Simulation summary

LiAuSn2 (P-3m1), (10-10) surface, 15.0 Å film by GGA-PBEsol -> average nearest-neighbour interatomic distance 2.677 Å, slab thickness between the outermost nuclei 12.55 Å, shortest nearest-neighbor distance 2.585 Å
Al<sub>2</sub>NiRu, (110) film, ~10 Å thick, outermost Al replaced by Co by GGA-PBEsol -> average nearest-neighbour interatomic distance 2.443 Å, vertical distance between the top and bottom atoms 8.246 Å, nearest-neighbour distance from a substitution site to the rest of the slab 2.418 Å
(111)-oriented L12 Ir<sub>3</sub>Sc surface, 11.2 Å slab by GGA-PBEsol -> average nearest-neighbour interatomic distance 2.707 Å, slab thickness between the outermost nuclei 9.171 Å, shortest nearest-neighbor distance 2.691 Å
(100)-oriented AlAgLi<sub>2</sub>N<sub>2</sub> surface (Pmn2<sub>1</sub>), 4.8 Å slab by GGA-PBE (remark: doubtful: the cells may differ in a second way, such as a distortion that only some of them made, so their differences needn't come from the stated change) -> average nearest-neighbour interatomic distance 1.950 Å, slab thickness between the outermost nuclei 4.767 Å, shortest nearest-neighbor distance 1.802 Å
(010)-oriented Zr<sub>2</sub>HfN<sub>3</sub> surface (Immm), 4.5 Å slab by GGA-PBEsol -> average nearest-neighbour interatomic distance 2.216 Å, slab thickness between the outermost nuclei 2.359 Å, shortest nearest-neighbor distance 2.170 Å
TiMo2 (Fmmm), (010) surface, 6.9 Å film by GGA-PBE -> average nearest-neighbour interatomic distance 2.688 Å, slab thickness between the outermost nuclei 4.589 Å, shortest nearest-neighbor distance 2.650 Å
Au2Ag (P-3m1), (0001) surface, 7.0 Å film by r²SCAN -> average nearest-neighbour interatomic distance 2.893 Å, slab thickness between the outermost nuclei 4.736 Å, shortest nearest-neighbor distance 2.893 Å
(110)-oriented Sn<sub>2</sub>Ni<sub>3</sub>Sb<sub>2</sub> surface (C2/m), 7.7 Å slab by GGA-PBE -> average nearest-neighbour interatomic distance 2.550 Å, slab thickness between the outermost nuclei 6.839 Å, shortest nearest-neighbor distance 2.497 Å
GaP, (110) film, about 10 Å thick, with As for the outermost P by GGA-PBEsol -> average nearest-neighbour interatomic distance 2.348 Å, vertical distance between the top and bottom atoms 8.372 Å, nearest-neighbour distance from a substitution site to the rest of the slab 2.389 Å
Cu3AlIn2O6 (C2/m), (010) surface, 9.5 Å film by GGA-PBEsol -> average nearest-neighbour interatomic distance 1.880 Å, slab thickness between the outermost nuclei 7.688 Å, shortest nearest-neighbor distance 1.810 Å
(100)-oriented Hf<sub>3</sub>Ge<sub>2</sub> surface (P4/mbm), 14.2 Å slab by GGA-PBEsol -> average nearest-neighbour interatomic distance 2.688 Å, slab thickness between the outermost nuclei 12.78 Å, shortest nearest-neighbor distance 2.606 Å
(110)-oriented PtS<sub>2</sub> surface (Pa-3), 10.3 Å slab by GGA-PBEsol -> average nearest-neighbour interatomic distance 2.294 Å, slab thickness between the outermost nuclei 10.01 Å, shortest nearest-neighbor distance 2.114 Å